We ran mBEEF on BaSnO₂ (Pmmn, no. 59) and found that its strong-absorption onset (α = 10 μm⁻¹) is 1.641 eV, its optical reflectance for 589 nm light is 9.670 %, its refractive index at 589 nm is 1.831, its extinction coefficient at 589 nm is 0.305, its refractive index at 193 nm is 2.006 and its extinction coefficient at 193 nm is 1.028.
We ran HSE on Ga₂AlB₂N₅ (Imm2, no. 44) and found that its strong-absorption onset (α = 10 μm⁻¹) is 5.566 eV, its optical reflectance for 589 nm light is 13.82 %, its refractive index at 589 nm is 2.183, its extinction coefficient at 589 nm is 0.000, its refractive index at 193 nm is 2.708 and its extinction coefficient at 193 nm is 0.362.
When Cu₂SiSe₃ (Cc, no. 9) is calculated with LC-ωPBE, the strong-absorption onset (α = 10 μm⁻¹) is 6.197 eV, the optical reflectance for 589 nm light is 15.35 %, the refractive index at 589 nm is 2.289, the extinction coefficient at 589 nm is 0.000, the refractive index at 193 nm is 3.186 and the extinction coefficient at 193 nm is 0.322.
When TiZrO₄ (C2/m, no. 12) is calculated with GGA-PBEsol, the strong-absorption onset (α = 10 μm⁻¹) is 3.456 eV, the optical reflectance for 589 nm light is 17.97 %, the refractive index at 589 nm is 2.472, the extinction coefficient at 589 nm is 0.000, the refractive index at 193 nm is 2.002 and the extinction coefficient at 193 nm is 1.155. In experiments on TiZrO4 (Pbcn), the refractive index is 2.2 (film, at 500 nm).
When Rb2AgLuF6 (Fm-3m) is calculated with DD-r²SCANH, the strong-absorption onset (α = 10 μm⁻¹) is 10.41 eV, the optical reflectance for 589 nm light is 2.794 %, the refractive index at 589 nm is 1.401, the extinction coefficient at 589 nm is 0.000, the refractive index at 193 nm is 1.453 and the extinction coefficient at 193 nm is 0.000.
We ran evGW@r²SCAN on CuNbO3 (P21/c) and found that its strong-absorption onset (α = 10 μm⁻¹) is 2.077 eV, its optical reflectance for 589 nm light is 30.86 %, its refractive index at 589 nm is 3.418, its extinction coefficient at 589 nm is 0.506, its refractive index at 193 nm is 2.536 and its extinction coefficient at 193 nm is 1.263.
We ran GGA-PBEsol on MgBe₇S₅Se₃ (P3m1, no. 156) and found that its strong-absorption onset (α = 10 μm⁻¹) is 4.558 eV, its optical reflectance for 589 nm light is 19.19 %, its refractive index at 589 nm is 2.559, its extinction coefficient at 589 nm is 0.000, its refractive index at 193 nm is 3.401 and its extinction coefficient at 193 nm is 2.539.
When Al₂GeS (I4̄2d, no. 122) (P = 2 GPa) is calculated with B1WC, the strong-absorption onset (α = 10 μm⁻¹) is 2.892 eV, the optical reflectance for 589 nm light is 28.54 %, the refractive index at 589 nm is 3.294, the extinction coefficient at 589 nm is 0.001, the refractive index at 193 nm is 1.809 and the extinction coefficient at 193 nm is 2.422.
We ran HSE on CuAlS₂ (R3m, no. 160) and found that its strong-absorption onset (α = 10 μm⁻¹) is 3.068 eV, its optical reflectance for 589 nm light is 20.22 %, its refractive index at 589 nm is 2.633, its extinction coefficient at 589 nm is 0.036, its refractive index at 193 nm is 2.829 and its extinction coefficient at 193 nm is 1.221. Experimentally, CuAlS2 (chalcopyrite, I-42d) has a refractive index of 2.4.
When SnPbMg₂Se₂Te₂ (P3m1, no. 156) ((0001) biaxial strain, ε = -3%) is calculated with SCAN, the strong-absorption onset (α = 10 μm⁻¹) is 2.271 eV, the optical reflectance for 589 nm light is 34.68 %, the refractive index at 589 nm is 3.853, the extinction coefficient at 589 nm is 0.205, the refractive index at 193 nm is 1.725 and the extinction coefficient at 193 nm is 1.681.
We ran HSE06+D3 on CS2 (Cmce) (-0.8% biaxial strain in the (001) plane) and found that its strong-absorption onset (α = 10 μm⁻¹) is 4.336 eV, its optical reflectance for 589 nm light is 11.37 %, its refractive index at 589 nm is 2.017, its extinction coefficient at 589 nm is 0.000, its refractive index at 193 nm is 0.060 and its extinction coefficient at 193 nm is 0.582.
When MoSe2 (P-6m2) is calculated with revTPSS, the strong-absorption onset (α = 10 μm⁻¹) is 1.763 eV, the optical reflectance for 589 nm light is 42.32 %, the refractive index at 589 nm is 4.614, the extinction coefficient at 589 nm is 0.693, the refractive index at 193 nm is 1.255 and the extinction coefficient at 193 nm is 2.343. Measurements on MoSe2 (P63/mmc) find a refractive index of 4.22.